Simulation summary

Crystal & Functional & Remark & Result \\
\hline
Mg adatom on a free-standing 1H-WSe$_2$ monolayer with two neighbouring V_Se2 column vacancies, top and bottom Se missing in each & HSE06+rVV10 on r2SCAN+rVV10 geometries & not checked against measurements; leaving the opening costs more & E$_b$ for penetration through the sheet, from the most stable site 1.98 eV \\
one Y adatom on unsupported monolayer 1H-MoS$_2$ with both S sites of one vertical column occupied by O & rev-vdW-DF2 on r2SCAN+rVV10 geometries & not checked against measurements & E$_b$ for penetration through the sheet, from the most stable site 4.29 eV \\
single V atom on freestanding h-BN monolayer with a 21.8° tilt grain boundary of pentagon-heptagon (5-7) pairs containing N-N bonds & rev-vdW-DF2 on r2SCAN+rVV10 geometries & not checked against measurements & E$_b$ for penetration through the sheet, from the most stable site 2.91 eV \\
one Hf atom on a substrate-free 1T-TiS$_2$ single layer with an isolated S vacancy in the upper atomic plane of S & rev-vdW-DF2 on r2SCAN+rVV10 geometries & not checked against measurements; the atom pulls one of the sheet's from its place & E$_b$ for penetration through the sheet, from the most stable site 1.12 eV \\
free-standing monolayer 1H-MoS$_2$ with one Re_Mo substitutional defect and one adsorbed Nb atom & RPBE on r2SCAN+rVV10 geometries & not checked against measurements; assumes that the spin changes freely; a lower state that displaces an atom of the sheet isn't counted & E$_b$ for penetration through the sheet, from the most stable site 3.09 eV \\
one Sn atom on free-standing monolayer 1T-TiS2 with one S vacancy in the upper face & RPBE on r2SCAN+rVV10 geometries & not checked against measurements & E$_b$ for penetration through the sheet, from the most stable site 3.26 eV \\
single Mo atom on freestanding pristine monolayer SnS$_2$ in the 1T phase & HSE06+rVV10 on r2SCAN+rVV10 geometries & not checked against measurements; assumes that the spin changes freely; a lower state that displaces an atom of the sheet isn't counted & E$_b$ for penetration through the sheet, from the most stable site 1.86 eV \\
one N atom on free-standing graphene with a Stone-Wales defect & r2SCAN+rVV10 & r2SCAN+rVV10 missed the one such barrier measured; bonds of the sheet break open; only between two bound sites, not for getting free; leaving the opening costs more & crossing barrier through the membrane from the deepest minimum 2.32 eV \\
one O atom on free-standing graphene with a divacancy whose 4 rim atoms each carry one H & RPBE-D3(0) on r2SCAN+rVV10 geometries & r2SCAN+rVV10 missed the one such barrier measured; only between two bound sites, not for getting free; a lower state that displaces an atom of the sheet isn't counted; partly strain, at r2SCAN+rVV10's lattice constant & crossing barrier through the membrane from the deepest minimum 0.81 eV \\
free-standing monolayer 1H-MoS$_2$ with one Nb_Mo substitutional defect and one adsorbed Re atom & RPBE on r2SCAN+rVV10 geometries & not checked against measurements; assumes that the spin changes freely; a lower state that displaces an atom of the sheet isn't counted & E$_b$ for penetration through the sheet, from the most stable site 3.10 eV \\